Calculated properties

sinoite (Si₂N₂O), cobalt at the silicon position, charge +1, spin 3, about C1 symmetry, nucleus: Si with 1 O at 1.61 Å and 3 N at 1.71 to 1.75 Å, 3.09 Å from the atom with the most spin by PBEsol on HSE06 geometries (remark: not a gapped ground state in this method) -> net spin on the atom (in its Voronoi cell) 0.017 electrons
monoclinic ZrO2 (space group P21/c), S on O's site, charge -1, spin 1/2, on the O site with 3 Zr at a mean 2.09 Å, about C1 symmetry, nucleus: Zr with 7 O at 2.06 to 2.30 Å, 5.63 Å from the atom with the most spin by PBEsol on HSE06 geometries -> net spin on the atom (in its Voronoi cell) 0.009 electrons
4H-SiC (space group No. 186), scandium–magnesium defect pair (Sc_{Si}–Mg_{Si}), 4H polytype, charge 0, spin 3/2, on the hexagonal site of Si and the quasi-cubic site of Si, about Cs symmetry, nucleus: C with 2 Si at 1.82 Å, 1 Mg at 2.08 Å and 1 Sc at 2.10 Å, with the most spin by r2SCAN on HSE06 geometries (remark: the ground state is unsure) -> net spin on the atom (in its Voronoi cell) 0.604 electrons
ordered Hf₀.₅Zr₀.₅O₂ (space group No. 7), scandium–carbon defect pair (Sc_{Hf}–C_{O}), polar orthorhombic phase, Hf and Zr in alternate (001) planes, charge 0, spin 1/2, on the O site with 2 Hf and 1 Zr at a mean 2.11 Å, about C1 symmetry, nucleus: Hf with 6 O at 2.09 to 2.39 Å and 1 C at 2.23 Å, 2.23 Å from the atom with the most spin by PBEsol on HSE06 geometries (remark: this charge is never the stable one) -> net spin on the atom (in its Voronoi cell) 0.081 electrons
ferroelectric orthorhombic HfO₂, titanium–magnesium defect pair (Ti_{Hf}–Mg_{Hf}), charge -1, spin 1/2, about C1 symmetry, nucleus: Hf with 7 O at 2.03 to 2.27 Å, 2.24 Å from the atom with the most spin by r2SCAN on HSE06 geometries (remark: this charge is never the stable one; the electron may be partly the host's own) -> net spin on the atom (in its Voronoi cell) -0.012 electrons
zinc-blende GaP (space group F-43m), Si on Ga's site next to Te on P's site, charge +1, spin 1/2, about C3v symmetry, nucleus: Ga with 4 P at 2.35 to 2.39 Å, 3.93 Å from the atom with the most spin, mean of 6 alike by r2SCAN on HSE06 geometries (remark: this charge is never the stable one) -> net spin on the atom (in its Voronoi cell) 0.017 electrons
C (space group No. 227), sulfur–beryllium defect pair (S_{C}–Be_{C}), charge -1, spin 1/2, about Cs symmetry, nucleus: C with 3 C at 1.51 Å and 1 Be at 1.61 Å, 2.54 Å from the atom with the most spin by r2SCAN on HSE06 geometries -> net spin on the atom (in its Voronoi cell) 0.024 electrons
wurtzite AlN (space group No. 186), lithium–hafnium defect pair (Li_{Al}–Hf_{Al}), charge 0, spin 1/2, about C1 symmetry, nucleus: Al with 4 N at 1.87 to 1.89 Å, 1.89 Å from the atom with the most spin, the lower in isotropic coupling's size of 2 such by r2SCAN on HSE06 geometries -> net spin on the atom (in its Voronoi cell) -0.003 electrons
zinc-blende GaAs (space group No. 216), vacancy–boron defect pair (V_{Ga}–B_{Ga}), charge -1, spin 1, about Cs symmetry, nucleus: Ga with 4 As at 2.44 to 2.50 Å, 4.32 Å from the atom with the most spin, mean of 2 alike by PBEsol on HSE06 geometries -> net spin on the atom (in its Voronoi cell) 0.011 electrons
diamond cubic Si, sodium–platinum defect pair (Naᵢ–Pt_{Si}), charge 0, spin 1/2, about C1 symmetry, nucleus: Si with 4 Si at 2.35 to 2.36 Å, 5.93 Å from the atom with the most spin by DD-PBE0 on HSE06 geometries (remark: the ground state is unsure) -> net spin on the atom (in its Voronoi cell) 0.028 electrons
low quartz (SiO₂), zirconium–sulfur defect pair (Zr_{Si}–S_{O}), charge +3, spin 1/2, about C1 symmetry, nucleus: S with 1 O at 1.58 Å and 1 Si at 2.34 Å, part of the defect and with the most spin by PBEsol on HSE06 geometries -> net spin on the atom (in its Voronoi cell) 0.665 electrons
α-GaN, calcium at the gallium position, charge +1, spin 1, about Cs symmetry, nucleus: Ca with 4 N at 2.19 to 2.26 Å, part of the defect, 2.26 Å from the atom with the most spin by DD-PBE0 on HSE06 geometries -> net spin on the atom (in its Voronoi cell) 0.082 electrons
hexagonal La2O3 (space group P-3m1), Mn on La's site, charge +2, spin 1, about C3v symmetry, nucleus: La with 7 O at 2.32 to 2.85 Å, 3.43 Å from the atom with the most spin, mean of 3 alike by DD-PBE0 on HSE06 geometries -> net spin on the atom (in its Voronoi cell) 0.004 electrons
α-Al₂O₃ (space group No. 167), nitrogen–germanium defect pair (N_{O}–Ge_{Al}), charge +1, spin 1/2, about C1 symmetry, nucleus: Al with 5 O at 1.82 to 1.98 Å and 1 N at 2.05 Å, 2.05 Å from the atom with the most spin by r2SCAN on HSE06 geometries -> net spin on the atom (in its Voronoi cell) 0.005 electrons
hafnon (HfSiO₄), hydrogen–boron defect pair (Hᵢ–B_{Si}), charge -1, spin 1/2, about C1 symmetry, nucleus: Hf with 8 O at 2.10 to 2.35 Å, 3.41 Å from the atom with the most spin by HSE06 (remark: this charge is never the stable one) -> net spin on the atom (in its Voronoi cell) 0.019 electrons, net s spin on the atom (in its PAW sphere) 0.001 electrons, net p spin on the atom (in its PAW sphere) 0.001 electrons, net d spin on the atom (in its PAW sphere) 0.017 electrons
beta-Si₃N₄ (space group No. 176), silicon–germanium defect pair (Si_{N}–Ge_{Si}), charge +2, spin 1/2, on the N site with 3 Si at a mean 1.74 Å, about Cs symmetry, nucleus: Si with 4 N at 1.73 to 1.74 Å, 4.81 Å from the atom with the most spin, mean of 2 alike by HSE06 -> net spin on the atom (in its Voronoi cell) 0.008 electrons, net s spin on the atom (in its PAW sphere) 0.002 electrons, net p spin on the atom (in its PAW sphere) 0.003 electrons, net d spin on the atom (in its PAW sphere) 0.001 electrons